Simulation summary

compound, system, theory, remark, ¹⁷O C_Q [MHz]
a-InGaZnO4, "O atom (bonded to 3 In, 1 Ga and 1 Zn; to 3 In and 1 Ga without the defect; 2.79 Å from the defect) at an O vacancy (charge 0; the missing O was bonded to 1 In and 3 Zn; nearest metals Zn at 1.6 Å, In at 1.7 Å, Zn at 1.8 Å, Zn at 2.8 Å and Zn at 3.3 Å)", HSE06 on r²SCAN geometries, such values missed their lab check; a learned potential made the glass; includes a lasting rearrangement of the glass, -3.07